An yttrium interstitial defect in Si-I (net spin moment: 1 μB for charge +2, 2 μB for charge +1) was studied in r²SCAN (remark: the spin is unsure; such values missed their lab check), where its energy released on relaxing charge state +2 from the equilibrium geometry of charge state +1 to its own equals 0.06 eV, its Huang–Rhys factor in charge state +2, starting from the geometry of charge state +1 equals 2.2, its accepting-mode phonon energy ħΩ for charge state +2, along the +2/+1 configuration coordinate equals 26 meV, its energy released on relaxing charge state +1 from the equilibrium geometry of charge state +2 to its own equals 0.05 eV, its Huang–Rhys factor in charge state +1, starting from the geometry of charge state +2 equals 2.1 and its accepting-mode phonon energy ħΩ for charge state +1, along the +2/+1 configuration coordinate equals 25 meV.
Within DD-r2SCAN, a hydrogen interstitial defect in α-Al2O3 (net spin moment: 1 μB for charge 0, 0 μB for charge -1) (remark: one charge is never the lowest (negative U); such values missed their lab check) is found to have an energy released on relaxing charge state 0 from the equilibrium geometry of charge state -1 to its own of 2.72 eV, a Huang–Rhys factor in charge state 0, starting from the geometry of charge state -1 of 47, an accepting-mode phonon energy ħΩ for charge state 0, along the 0/-1 configuration coordinate of 54 meV, an energy released on relaxing charge state -1 from the equilibrium geometry of charge state 0 to its own of 2.61 eV, a Huang–Rhys factor in charge state -1, starting from the geometry of charge state 0 of 44 and an accepting-mode phonon energy ħΩ for charge state -1, along the 0/-1 configuration coordinate of 55 meV.
Within r²SCAN, substitutional indium on the zirconium site in m-ZrO2 (net spin moment: 1 μB for charge 0, 0 μB for charge -1) (remark: the same atoms are lower as another defect; depends on the cell's size; from an extrapolated curve; such values missed their lab check) is found to have an energy released on relaxing charge state 0 from the equilibrium geometry of charge state -1 to its own of 0.30 eV and a Huang–Rhys factor in charge state 0, starting from the geometry of charge state -1 of 4.1.
Within HSE, the vacancy-aluminum pair (V_O–Al_Zn) in InGaZnO4 [P2/m, no. 10] (cation-ordered structure, O site coordinated by 3 In + 1 Zn (mean distance 2.12 Å), total magnetic moment 0 μB for q = +3 and 1 μB for q = +2) (remark: one charge is never the lowest (negative U); the pair isn't bound at some charges; such values missed their lab check) is found to have an energy released on relaxing charge state +3 from the equilibrium geometry of charge state +2 to its own of 0.96 eV, a Huang–Rhys factor in charge state +3, starting from the geometry of charge state +2 of 36, an accepting-mode phonon energy ħΩ for charge state +3, along the +3/+2 configuration coordinate of 22 meV, an accepting-mode phonon energy ħΩ for charge state +2, along the +3/+2 configuration coordinate of 20 meV and a free-to-bound emission linewidth at 0 K (hole capture in charge state +2) of 0.44 eV.
Within r²SCAN, substitutional manganese on the silicon site in zinc-blende Si0.5Ge0.5 (ordered compound, not a random alloy, M_tot(q = 0) = 3 μB, M_tot(q = -1) = 4 μB) (remark: may be a broken-symmetry spin state; such values missed their lab check) is found to have an energy released on relaxing charge state 0 from the equilibrium geometry of charge state -1 to its own of 0.04 eV, a Huang–Rhys factor in charge state 0, starting from the geometry of charge state -1 of 4.6, an accepting-mode phonon energy ħΩ for charge state 0, along the 0/-1 configuration coordinate of 9 meV, an energy released on relaxing charge state -1 from the equilibrium geometry of charge state 0 to its own of 0.06 eV, a Huang–Rhys factor in charge state -1, starting from the geometry of charge state 0 of 4.4 and an accepting-mode phonon energy ħΩ for charge state -1, along the 0/-1 configuration coordinate of 13 meV.
The hydrogen-vacancy pair (H_i–V_O) in B4 ZnO (net magnetization 0 μB (q = +3), 1 μB (q = +2), metastable geometry for q = +3) was studied in DD-r2SCAN (remark: one charge is never the lowest (negative U); the pair isn't bound at some charges; such values missed their lab check), where its energy released on relaxing charge state +3 from the equilibrium geometry of charge state +2 to its own equals 1.28 eV.
Within HSE, the vacancy-phosphorus pair (V_Si–P_C) in 4H-SiC (on a hexagonal Si lattice site and a quasi-cubic C lattice site, total spin moment 1 μB in the 0 charge state and 0 μB in the -1 charge state) (remark: the same atoms are lower as another defect; the spin is unsure; it has rearranged away from the named sites; one charge would lose its carrier to a band; such values missed their lab check) is found to have an energy released on relaxing charge state 0 from the equilibrium geometry of charge state -1 to its own of 1.97 eV.
Within HSE, Y on Si's site in α-quartz SiO2 [P3221] (net spin 1 μB at charge 0 and 0 μB at charge -1) (remark: it has rearranged away from the named sites; such values missed their lab check) is found to have an energy released on relaxing charge state 0 from the equilibrium geometry of charge state -1 to its own of 0.94 eV and an energy released on relaxing charge state -1 from the equilibrium geometry of charge state 0 to its own of 2.68 eV.
Within DD-r2SCAN, substitutional mercury on the gallium site in wurtzite GaN (net spin moment: 1 μB for charge 0, 0 μB for charge -1) (remark: such values missed their lab check) is found to have an energy released on relaxing charge state 0 from the equilibrium geometry of charge state -1 to its own of 0.40 eV, a Huang–Rhys factor in charge state 0, starting from the geometry of charge state -1 of 13, an accepting-mode phonon energy ħΩ for charge state 0, along the 0/-1 configuration coordinate of 23 meV, an energy released on relaxing charge state -1 from the equilibrium geometry of charge state 0 to its own of 0.49 eV, a Huang–Rhys factor in charge state -1, starting from the geometry of charge state 0 of 15 and an accepting-mode phonon energy ħΩ for charge state -1, along the 0/-1 configuration coordinate of 27 meV.
The hydrogen-lanthanum pair (H_i–La_Hf) in monoclinic HfO2 [P21/c, no. 14] (net magnetization 1 μB (q = +1), 0 μB (q = 0), metastable geometry for q = 0) was studied in DD-r2SCAN (remark: from an extrapolated curve; such values missed their lab check), where its energy released on relaxing charge state +1 from the equilibrium geometry of charge state 0 to its own equals 1.20 eV and its Huang–Rhys factor in charge state +1, starting from the geometry of charge state 0 equals 39.
A silicon–nitrogen divacancy (V_Si–V_N) in beta-Si3N4 (N site, CN = 3 (Si), d_avg = 1.73 Å, M = 0 μB (q = -1), 1 μB (q = -2), metastable at q = -1) was studied in r²SCAN (remark: a lower electronic state was found; one charge is never the lowest (negative U); such values missed their lab check), where its energy released on relaxing charge state -1 from the equilibrium geometry of charge state -2 to its own equals 0.30 eV, its Huang–Rhys factor in charge state -1, starting from the geometry of charge state -2 equals 3.2, its accepting-mode phonon energy ħΩ for charge state -1, along the -1/-2 configuration coordinate equals 59 meV, its energy released on relaxing charge state -2 from the equilibrium geometry of charge state -1 to its own equals 0.30 eV, its Huang–Rhys factor in charge state -2, starting from the geometry of charge state -1 equals 3.2 and its accepting-mode phonon energy ħΩ for charge state -2, along the -1/-2 configuration coordinate equals 62 meV.
The zinc-oxygen pair (Zn_Ga–O_P) in zinc-blende GaP (net spin moment: 0 μB for charge 0, 1 μB for charge -1) was studied in HISS (remark: one charge is never the lowest (negative U); from an extrapolated curve; such values missed their lab check), where its energy released on relaxing charge state -1 from the equilibrium geometry of charge state 0 to its own equals 0.24 eV.